- GeSi2N4 [Pm, No. 6], neutral germanium vacancy defect (Vac_Ge) (site 2 of 2), 28-atom cell: PBE average nearest-neighbor outward relaxation at the defect site 0.010 Å, greatest distance moved by any host atom 0.159 Å
- Zn3Cd3S5Te [P3m1, No. 156], neutral sulfur vacancy defect (Vac_S) (site 5 of 5), 36-atom cell: PBE average nearest-neighbor outward relaxation at the defect site -0.319 Å, greatest distance moved by any host atom 0.477 Å
- Mo2NbTi [C2/m, No. 12], neutral antisite titanium on the molybdenum sublattice (Ti_Mo), 32-atom cell: PBE average nearest-neighbor outward relaxation at the defect site 0.010 Å, greatest distance moved by any host atom 0.101 Å
- ordered In0.25Ga0.25Al0.5N [P-42m, No. 111], neutral antisite gallium on the indium sublattice (Ga_In), 32-atom cell: LDA average nearest-neighbor outward relaxation at the defect site -0.142 Å, greatest distance moved by any host atom 0.142 Å